Simulation summary

When AsBiLiNaSr4Te2 (space group Pmmn, orthorhombic) is calculated with r2SCAN+rVV10, the heat of formation is -1.40 eV per atom.